Simulation summary

We ran HSE06 on r2SCAN geometries on a Ga atom (bonded to 5 O at 1.88 to 1.97 Å) in amorphous In-Ga oxide (In:Ga = 1:5) (defect-free, quenched sample 7) (remark: such values missed their lab check; a learned potential made the glass) and found that its ⁷¹Ga C_Q is 19.9 MHz.

We ran HSE06 on r2SCAN geometries on a Ga atom (bonded to 4 O; 2.79 Å from the defect) at interstitial H (charge -1; as a hydroxyl; nearest metals Ga at 2.5 Å, Ga at 2.8 Å, Ga at 2.8 Å, Ga at 2.8 Å and Zn at 3.2 Å) in amorphous gallium-zinc oxide (5:1 Ga:Zn) (remark: such values missed their lab check; a learned potential made the glass; metals trap two of the electrons) and found that its ⁷¹Ga C_Q is 13.1 MHz.